Simulation summary

Compound & Symmetry & Theory & Remark & Energy of mixing from ScRu and ScCu in the Pm-3m structure [meV/atom] \\
\hline
trigonal intermetallic Sc$_3$CuRu$_2$ & P$\bar{3}$m1 & DFT-PBEsol & doubtful: it includes the strain energy of another functional's geometry & -59.10 \\